Within DFT-r2SCAN, a neutral Li interstitial in CoMnO3 in R-3 (40-atom cell) is found to have a net spin magnetisation per cell of 1 μ_B and a largest on-site spin moment of 2.707 μ_B.